DFT results

Within r²SCAN+rVV10, K2SrNpSe4 (space group #10) is found to have a field gradient Vzz (Sr) of 2.75 ×10²¹ V/m², a field gradient's asymmetry (Sr) of 0.69, a quadrupole coupling size (Sr) of 20.3 MHz and a highest NQR line (Sr) of 3.25 MHz.
Within r²SCAN+rVV10, La4BiAs2Se (space group P2/m) is found to have a field gradient Vzz (Bi) of 2.75 ×10²¹ V/m², a field gradient's asymmetry (Bi) of 0.65, a quadrupole coupling size (Bi) of 28.0 MHz, a highest NQR line (Bi) of 4.50 MHz, a field gradient Vzz (Se) of -1.82 ×10²¹ V/m² and a field gradient's asymmetry (Se) of 0.05.
Within r²SCAN+rVV10, C5H9CuNO5 (space group #2) is found to have a field gradient Vzz (N) of -7.08 ×10²¹ V/m², a field gradient's asymmetry (N) of 0.10, a quadrupole coupling size (N) of 3.50 MHz, a highest NQR line (N) of 2.72 MHz, a field gradient Vzz (Cu) of -17.1 ×10²¹ V/m² and a field gradient's asymmetry (Cu) of 0.01.
Ca12Au5N2 (space group #12) was studied in DFT (r2SCAN), where its field gradient Vzz (N) equals -0.51 ×10²¹ V/m², its field gradient's asymmetry (N) equals 0.41, its quadrupole coupling size (N) equals 0.250 MHz and its highest NQR line (N) equals 0.214 MHz.
RbPbPaS4 (space group #74) was studied in r²SCAN+rVV10, where its field gradient Vzz (Pa) equals 33.4 ×10²¹ V/m² and its field gradient's asymmetry (Pa) equals 0.47.
Within DFT (r2SCAN), Cu7Sn (space group #225) is found to have a field gradient Vzz (Sn) of 0.00 ×10²¹ V/m².
Within DFT (r2SCAN), RbDy(SeO4)2 (space group #147) is found to have a field gradient Vzz (Rb) of 2.88 ×10²¹ V/m², a field gradient's asymmetry (Rb) of 0.00, a quadrupole coupling size (Rb) of 9.29 MHz, a highest NQR line (Rb) of 4.65 MHz, a field gradient Vzz (Se) of -6.71 ×10²¹ V/m² and a field gradient's asymmetry (Se) of 0.00.
Sr2Pt4As3 (space group #119) was studied in DFT (r2SCAN), where its field gradient Vzz (Sr) equals 1.54 ×10²¹ V/m², its field gradient's asymmetry (Sr) equals 0.52, its quadrupole coupling size (Sr) equals 11.4 MHz and its highest NQR line (Sr) equals 1.85 MHz.
Ca3CuZn8 (space group #160) was studied in DFT (r2SCAN), where its field gradient Vzz (Cu) equals -0.78 ×10²¹ V/m², its field gradient's asymmetry (Cu) equals 0.00, its quadrupole coupling size (Cu) equals 4.16 MHz and its highest NQR line (Cu) equals 2.08 MHz.
Within r²SCAN+rVV10, MnSeS (space group #12) is found to have a field gradient Vzz (Se) of 1.97 ×10²¹ V/m², a field gradient's asymmetry (Se) of 0.81, a field gradient Vzz (S) of -2.91 ×10²¹ V/m², a field gradient's asymmetry (S) of 0.01, a quadrupole coupling size (S) of 4.89 MHz and a highest NQR line (S) of 2.44 MHz.
Within DFT (r2SCAN), Ca8Ir2Ag (space group #8) is found to have a field gradient Vzz (Ag) of -6.28 ×10²¹ V/m² and a field gradient's asymmetry (Ag) of 0.60.
Within DFT (r2SCAN), CuAg4Zn5 (space group P4/mmm) is found to have a field gradient Vzz (Cu) of 0.91 ×10²¹ V/m², a field gradient's asymmetry (Cu) of 0.00, a quadrupole coupling size (Cu) of 4.84 MHz and a highest NQR line (Cu) of 2.42 MHz.
Within DFT (r2SCAN), Pd2Au5In4 (space group #10) is found to have a field gradient Vzz (Pd) of 2.38 ×10²¹ V/m², a field gradient's asymmetry (Pd) of 0.49, a quadrupole coupling size (Pd) of 38.0 MHz and a highest NQR line (Pd) of 10.9 MHz.
Within DFT (r2SCAN), La2Ir3CuSb4 (space group #115) is found to have a field gradient Vzz (La) of -3.21 ×10²¹ V/m², a field gradient's asymmetry (La) of 0.38, a quadrupole coupling size (La) of 16.0 MHz, a highest NQR line (La) of 3.38 MHz, a field gradient Vzz (Cu) of -0.88 ×10²¹ V/m² and a field gradient's asymmetry (Cu) of 0.00.
Within r²SCAN+U, SrMgCo2F8 (space group #10) is found to have a field gradient Vzz (Sr) of 8.33 ×10²¹ V/m², a field gradient's asymmetry (Sr) of 0.37, a quadrupole coupling size (Sr) of 61.4 MHz, a highest NQR line (Sr) of 10.1 MHz, a field gradient Vzz (Mg) of 1.10 ×10²¹ V/m² and a field gradient's asymmetry (Mg) of 0.32.
Within DFT (r2SCAN), Na2Zn(PO4)(OH) (space group P21/c) is found to have a field gradient Vzz (Zn) of 2.56 ×10²¹ V/m², a field gradient's asymmetry (Zn) of 0.89, a quadrupole coupling size (Zn) of 7.54 MHz, a highest NQR line (Zn) of 2.03 MHz, a field gradient Vzz (H) of 3.43 ×10²¹ V/m² and a field gradient's asymmetry (H) of 0.07.
SrPd2Ag (space group #166) was studied in DFT (r2SCAN), where its field gradient Vzz (Pd) equals -10.3 ×10²¹ V/m², its field gradient's asymmetry (Pd) equals 0.29, its quadrupole coupling size (Pd) equals 165 MHz and its highest NQR line (Pd) equals 48.6 MHz.
Na3Sr2RuO6 (space group #12) was studied in DFT (r2SCAN), where its field gradient Vzz (Sr) equals 8.29 ×10²¹ V/m², its field gradient's asymmetry (Sr) equals 0.38, its quadrupole coupling size (Sr) equals 61.2 MHz, its highest NQR line (Sr) equals 10.1 MHz, its field gradient Vzz (Ru) equals -1.44 ×10²¹ V/m² and its field gradient's asymmetry (Ru) equals 0.65.
Within DFT (r2SCAN), SrRhPtGe2 (space group #119) is found to have a field gradient Vzz (Sr) of -2.99 ×10²¹ V/m², a field gradient's asymmetry (Sr) of 0.00, a quadrupole coupling size (Sr) of 22.1 MHz, a highest NQR line (Sr) of 3.68 MHz, a field gradient Vzz (Rh) of -2.51 ×10²¹ V/m² and a field gradient's asymmetry (Rh) of 0.00.
Within DFT (r2SCAN), Ruddlesden–Popper Ba3Sn2O7 is found to have a field gradient Vzz (Sn) of -5.18 ×10²¹ V/m² and a field gradient's asymmetry (Sn) of 0.00.
Within r²SCAN+rVV10, K2AgCdCl5 (space group #36) is found to have a field gradient Vzz (Ag) of 10.6 ×10²¹ V/m², a field gradient's asymmetry (Ag) of 0.71, a field gradient Vzz (Cd) of 4.06 ×10²¹ V/m² and a field gradient's asymmetry (Cd) of 0.94.
Tl4Mg3SnF12 (space group #229) was studied in DFT (r2SCAN), where its field gradient Vzz (Sn) equals 0.00 ×10²¹ V/m².
Within r²SCAN+rVV10, Na2BeSnCl6 (space group #146) is found to have a field gradient Vzz (Be) of 0.97 ×10²¹ V/m², a field gradient's asymmetry (Be) of 0.00, a quadrupole coupling size (Be) of 1.24 MHz, a highest NQR line (Be) of 0.618 MHz, a field gradient Vzz (Sn) of -10.9 ×10²¹ V/m² and a field gradient's asymmetry (Sn) of 0.00.
Within DFT (r2SCAN), AcSbO2Se (space group #63) is found to have a field gradient Vzz (O) of 5.85 ×10²¹ V/m², a field gradient's asymmetry (O) of 0.79, a quadrupole coupling size (O) of 3.62 MHz, a highest NQR line (O) of 0.992 MHz, a field gradient Vzz (Se) of -1.79 ×10²¹ V/m² and a field gradient's asymmetry (Se) of 0.22.
Ba8As5Te (space group I-4) was studied in r²SCAN+rVV10, where its field gradient Vzz (Te) equals 4.25 ×10²¹ V/m² and its field gradient's asymmetry (Te) equals 0.00.
K3Y2BiO6 (space group #12) was studied in DFT (r2SCAN), where its field gradient Vzz (Y) equals 7.25 ×10²¹ V/m², its field gradient's asymmetry (Y) equals 0.00, its field gradient Vzz (Bi) equals 3.88 ×10²¹ V/m², its field gradient's asymmetry (Bi) equals 0.03, its quadrupole coupling size (Bi) equals 39.6 MHz and its highest NQR line (Bi) equals 6.59 MHz.
PbAl2Se2S2 (space group Cccm) was studied in r²SCAN+rVV10, where its field gradient Vzz (Pb) equals -9.90 ×10²¹ V/m², its field gradient's asymmetry (Pb) equals 0.29, its field gradient Vzz (Al) equals -1.18 ×10²¹ V/m², its field gradient's asymmetry (Al) equals 0.33, its quadrupole coupling size (Al) equals 4.18 MHz and its highest NQR line (Al) equals 1.23 MHz.
Within DFT (r2SCAN), Nb3Ir4Ga (space group #123) is found to have a field gradient Vzz (Ga) of -2.00 ×10²¹ V/m², a field gradient's asymmetry (Ga) of 0.00, a quadrupole coupling size (Ga) of 8.29 MHz and a highest NQR line (Ga) of 4.14 MHz.
SrLa3Ni8 (space group #160) was studied in DFT (r2SCAN), where its field gradient Vzz (Sr) equals -0.38 ×10²¹ V/m², its field gradient's asymmetry (Sr) equals 0.00, its quadrupole coupling size (Sr) equals 2.82 MHz and its highest NQR line (Sr) equals 0.470 MHz.
Within DFT (r2SCAN), MgZn4Al (space group #71) is found to have a field gradient Vzz (Mg) of -0.15 ×10²¹ V/m², a field gradient's asymmetry (Mg) of 0.17, a quadrupole coupling size (Mg) of 0.721 MHz, a highest NQR line (Mg) of 0.215 MHz, a field gradient Vzz (Zn) of 4.73 ×10²¹ V/m² and a field gradient's asymmetry (Zn) of 0.05.
Mg3Au3Al2 (space group #193) was studied in DFT (r2SCAN), where its field gradient Vzz (Mg) equals -1.26 ×10²¹ V/m², its field gradient's asymmetry (Mg) equals 0.06, its quadrupole coupling size (Mg) equals 6.08 MHz, its highest NQR line (Mg) equals 1.82 MHz, its field gradient Vzz (Al) equals -1.10 ×10²¹ V/m² and its field gradient's asymmetry (Al) equals 0.00.
Tl2NbO3F (space group #107) was studied in r²SCAN+rVV10, where its field gradient Vzz (Nb) equals 4.90 ×10²¹ V/m², its field gradient's asymmetry (Nb) equals 0.00, its quadrupole coupling size (Nb) equals 37.9 MHz, its highest NQR line (Nb) equals 6.32 MHz, its field gradient Vzz (F) equals 3.15 ×10²¹ V/m² and its field gradient's asymmetry (F) equals 0.00.